DFT results

Q: What does PBEsol give for 6H-CSi ((11-20) in-plane biaxial strain of +2%)?
A: The lowest zone-centre optic mode frequency (negative when imaginary) is 137.0 cm-1, the mean electronic dielectric constant ε_∞ is 7.290 and the directionally averaged long-wavelength refractive index is 2.700.
Measurements on unstrained CSi (6H, P63mc) find an electronic permittivity of 6.7 (300 K) and a refractive index of 2.7.

Q: What does r2SCAN give for monoclinic GeLiO5Ta [C2/c]?
A: The lowest zone-centre optic mode frequency (negative when imaginary) is -50.68 cm-1, the mean electronic dielectric constant ε_∞ is 3.821 and the directionally averaged long-wavelength refractive index is 1.955.